Calculations on ZrSi$_{2}$N$_{4}$ (R3m) with DFT-PBEsol yield an average electron effective mass of 0.79 m0.
With PBEsol+D3, we obtain for Ga$_{4}$In$_{4}$SSe$_{7}$ (P3m1) (+1.5% biaxial strain in the (0001) plane, other dimensions held) (remark: doubtful: the gap is so narrow that the bands may be inverted) an average electron effective mass of 0.09 m0.
Calculations on ordered PbS$_{0.8}$Se$_{0.2}$ (I$\bar{4}$m2) with DFT-PBEsol (remark: doubtful) yield an average electron effective mass of 0.58 m0.
With rev-vdW-DF2, we obtain for a free-standing 2D crystal of PdPtS$_{4}$ (+3% biaxial strain in its plane) an average electron effective mass of 0.41 m0.
Calculations on spinel CdAl2O4 (Fd-3m) (+0.8% uniaxial strain along [001]) with GLLB-SC yield an average electron effective mass of 0.37 m0.
Experiment gives CdS (phase not stated) an electron mass of 0.2 m_e (isotropic). With DFT-PBE, we obtain for zinc-blende CdS (F$\bar{4}$3m) an average electron effective mass of 0.12 m0.
Calculations on Y2ScAlN4 (R3m) with DFT-PBE (remark: doubtful: the gap is so narrow that the bands may be inverted) yield an average electron effective mass of 0.23 m0.
Calculations on Sc$_{2}$O$_{2}$S (P6$_{3}$/mmc) (+1.5% uniaxial strain along [1-100]) with revPBE yield an average electron effective mass of 0.82 m0.
Calculations on TaNbV2O10 (Pm) (+0.5% biaxial strain in the (100) plane) with DFT-PBE yield an average electron effective mass of 1.31 m0.
With PBE+D3(BJ), we obtain for Ga2AlBAs4 (Pm) an average electron effective mass of 0.21 m0.
Calculations on ordered MoS$_{0.5}$Se$_{1.5}$ (P$\bar{3}$m1) (-0.75% biaxial strain in the (0001) plane) with r2SCAN+D3(BJ) yield an average electron effective mass of 0.61 m0.
With DFT-PBEsol, we obtain for Al$_{2}$BiLaO$_{6}$ (R32) (+1.12% shear strain between [1-100] and [0001]) (remark: doubtful: the cells may differ in a second way, such as a distortion that only some of them made, so their differences needn't come from the stated change) an average electron effective mass of 0.35 m0.
With DFT-r2SCAN, we obtain for GaIn$_{3}$Se$_{2}$S$_{2}$ (P3m1) an average electron effective mass of 0.15 m0.
Calculations on ScB7N8 (Cm) with PBE+D3(BJ) (remark: doubtful) yield an average electron effective mass of 3.42 m0.
With revPBE, we obtain for rock-salt CaTe an average electron effective mass of 0.38 m0.
With GFN1-xTB (tight binding), we obtain for MoWS$_{2}$Se$_{2}$ (P$\bar{6}$m2) (-0.75% uniaxial strain along [1-100]) (remark: doubtful) an average electron effective mass of 0.60 m0.